Computed values

1. wolframite-type InVO4 (#13): r2SCAN meta-GGA shortest interatomic distance involving In 2.080 Å